DFT results

Task: estimate the r2SCAN result for Sc$_{2}$TiInN (P4/mmm, No. 123).
Answer: slope of ln(magnetic moment) vs. ln(volume) 2.06 and bulk modulus 121 GPa

Task: estimate the r2SCAN result for LiLaZr$_{2}$N$_{4}$ (Cmcm, No. 63).
Answer: size of the La NMR quadrupolar coupling C$_{Q}$ 39.5 MHz, highest ν$_{NQR}$(La) 7.66 MHz, V$_{zz}$(Zr) -3.84 ×10²¹ V/m², EFG asymmetry parameter η at the Zr site 0.85, size of the Zr NMR quadrupolar coupling C$_{Q}$ 16.4 MHz and highest ν$_{NQR}$(Zr) 4.44 MHz

Q: What does r2SCAN give for Pd$_{6}$Au$_{3}$Te (P2$_{1}$/m, No. 11)?
A: The Pd 4d partial density of states at the Fermi level per eV per Pd atom is 0.38, the Au 5d partial density of states at the Fermi level per eV per Au atom is 0.12, the Te 5s partial density of states at the Fermi level per eV per Te atom is 0.066 and the Te 5p partial density of states at the Fermi level per eV per Te atom is 0.51.

Task: estimate the r2SCAN result for Mg5Ag (P-62m).
Answer: V$_{zz}$(Ag) -0.62 ×10²¹ V/m² and EFG asymmetry parameter η at the Ag site 0.00

Task: estimate the r2SCAN result for Ag$_{3}$ZnAl$_{2}$ (Pmmn, No. 59).
Answer: CIELAB lightness L* 86, colour parameter a* -1, CIELAB b* 0.00 and CIELAB chroma C* 1

Q: What does r2SCAN give for La$_{2}$Pt$_{4}$AlSn$_{3}$ (P$\bar{4}$m2, No. 115)?
A: The heat of formation is -1.02 eV atom⁻¹.

Q: What does r2SCAN give for NaGdF$_{4}$ (I4$_{1}$/amd, No. 141)?
A: The closest Gd–F contact distance is 2.32 Å and the closest Na–F contact distance is 2.41 Å.

Task: estimate the r2SCAN+rVV10 result for MgIn$_{2}$Po$_{4}$ (I$\bar{4}$2m, No. 121).
Answer: N(E$_{F}$) including spin-orbit coupling 0.002 per eV per atom

Q: What does r2SCAN give for Mn$_{4}$GaC$_{2}$ (Cmcm, No. 63)?
A: The volume magnetization μ$_{0M}$ is 1.52 T and the electron spin polarisation at ε$_{F}$ is -5 %.

Task: estimate the r2SCAN result for Zr$_{2}$Rh$_{3}$Al (P6$_{3}$/mmc, No. 194).
Answer: wavelength of the dip in R(λ) 490 nm and reflectance at the local minimum of the reflection spectrum 56 %

Q: What does r2SCAN give for Mg2Fe3Ge (P63/mmc)?
A: The volume-specific absorption cross-section σ$_{abs}$/V of a small sphere in H₂O (400–700 nm) is 13 μm²/μm³ and the volume-specific absorption cross-section σ$_{abs}$/V of a small sphere in H₂O (700–1350 nm) is 4.4 μm²/μm³.

Task: estimate the r2SCAN result for Sr$_{2}$Ni$_{7}$ (R$\bar{3}$m, No. 166).
Answer: mean Sr Bader volume 16.3 Å³ and mean Ni Bader volume 14.6 Å³

Task: estimate the r2SCAN result for Mg3Ti2Al18 (Fd-3m).
Answer: Ti 3d partial density of states at the Fermi level per eV per Ti atom 0.72 and Al 3p partial density of states at the Fermi level per eV per Al atom 0.21

Task: estimate the r2SCAN result for La2Ru2Ge2B (C2/m).
Answer: mean Bader effective charge Q$_{B}$ of La 1.55 e, mean Bader effective charge Q$_{B}$ of Ru -0.81 e, mean Bader effective charge Q$_{B}$ of Ge -0.54 e and mean Bader effective charge Q$_{B}$ of B -0.42 e

Q: What does r2SCAN give for Y2Ge3 (P4/mbm)?
A: The NN Ge–Ge separation is 2.51 Å and the closest Y–Ge contact distance is 2.91 Å.

Q: What does r2SCAN give for Rb$_{3}$MnSc$_{2}$S$_{6}$ (C2/m, No. 12)?
A: The heat of formation is -1.67 eV atom⁻¹.

Q: What does r2SCAN+U give for CuMgZnF$_{6}$ (P4$_{2}$nm, No. 102)?
A: The V$_{zz}$(Cu) is 31.2 ×10²¹ V/m², the EFG asymmetry parameter η at the Cu site is 0.20, the size of the Cu NMR quadrupolar coupling C$_{Q}$ is 166 MHz, the highest ν$_{NQR}$(Cu) is 83.5 MHz, the V$_{zz}$(Mg) is -1.21 ×10²¹ V/m² and the EFG asymmetry parameter η at the Mg site is 0.74.

Q: What does r2SCAN give for LaRh6Sb4 (P-6m2)?
A: The ε$_{2}$^inter(0.5 eV) is 29, the ε$_{2}$^inter(0.75 eV) is 27, the ε$_{2}$^inter(1 eV) is 23, the ε$_{2}$^inter(1.25 eV) is 22, the ε$_{2}$^inter(1.5 eV) is 23 and the ε$_{2}$^inter(2 eV) is 22.

Task: estimate the r2SCAN shifted to the HSE06 gap result for K$_{2}$TlAlO$_{4}$ (I$\bar{4}$, No. 82).
Answer: RI (long-wavelength limit) 1.80, electronic part of the relative permittivity (ε$_{el}$) 3.25, n at 589 nm 1.86, long-wavelength birefringence 0.058, optical birefringence at 589 nm 0.058 and Abbe no. 17

Q: What does r2SCAN give for La$_{4}$Pd$_{5}$Cu$_{2}$ (P2/m, No. 10)?
A: The elastic modulus c$_{46}$ is 1.5 GPa.

Task: estimate the r2SCAN+rVV10 result for Ba$_{2}$MgCl$_{6}$ (P2$_{1}$/c, No. 14).
Answer: mean Bader effective charge Q$_{B}$ of Ba 1.62 e, mean Bader effective charge Q$_{B}$ of Mg 1.73 e and mean Bader effective charge Q$_{B}$ of Cl -0.83 e

Q: What does r2SCAN give for HoZn$_{2}$ (Imma, No. 74)?
A: The Ho 5d partial density of states at the Fermi level per eV per Ho atom is 1.00 and the Zn 3d partial density of states at the Fermi level per eV per Zn atom is 0.012.

Task: estimate the r2SCAN result for the 121Sb Mössbauer spectrum of Ti3Ni4Bi2Sb2 (I-42m).
Answer: antimony isomer shift referenced to InSb 2.37 mm/s, Sb quadrupole interaction eQV_zz 2.58 mm/s, V$_{zz}$(Sb) -5.88 ×10²¹ V/m² and EFG asymmetry parameter η at the Sb site 0.69

Q: What does r2SCAN give for Sr$_{2}$YS$_{3}$ (P$\bar{3}$m1, No. 164)?
A: The occupation n_4d per Y atom is 2.0, the occupation n_3p per S atom is 5.1 and the DOS-weighted average of E − E$_{F}$ over occupied S 3p states is -4.63 eV.

Q: What does HSE06 give for Tl$_{2}$InNpI$_{6}$ (R3, No. 146)?
A: The theoretical E$_{g}$ is 2.82 eV.

Task: estimate the r2SCAN result for CaCoGa$_{3}$ (C2/m, No. 12).
Answer: Ca 3d partial density of states at the Fermi level per eV per Ca atom 0.24, Co 3d partial density of states at the Fermi level per eV per Co atom 0.54, Ga 4s partial density of states at the Fermi level per eV per Ga atom 0.025 and Ga 4p partial density of states at the Fermi level per eV per Ga atom 0.19

Q: What does r2SCAN + SOC give for FrNaHgSe2 (Cmme)?
A: The hole-band spin splitting is 0.00 meV, the valence-band spin-splitting strength α$_{v}$ is 0.00 eV Å, the conduction-band spin splitting Δ$_{c}$ is 0.00 meV and the conduction-band spin-splitting constant α is 0.00 eV Å.

Task: estimate the r2SCAN result for Mg$_{8}$Ag$_{6}$In (R$\bar{3}$, No. 148).
Answer: ε$_{2}$^inter(3 eV) 8.8 and ε$_{2}$^inter(5 eV) 2.3

Task: estimate the r2SCAN+U result for Rb2UF6 (dirubidium uranium hexafluoride) (Cmcm).
Answer: fully spin-polarised energy range at the top of the valence band 3.31 eV and energy of the other spin channel's band edge above the conduction band minimum 0.88 eV

Q: What does r2SCAN give for ScRu$_{3}$Ga$_{2}$ (P$\bar{3}$m1, No. 164)?
A: The mean Sc Bader volume is 9.1 Å³, the mean Ru Bader volume is 17.5 Å³ and the mean Ga Bader volume is 12.2 Å³.

Task: estimate the r2SCAN result for CoPdPtAu (P4mm).
Answer: theoretical band gap including spin-orbit coupling 0.00 eV

Task: estimate the r2SCAN+rVV10 result for CsCuMnSe$_{3}$ (P2$_{1}$/m, No. 11).
Answer: density of states at the Fermi level 0.50 per eV per atom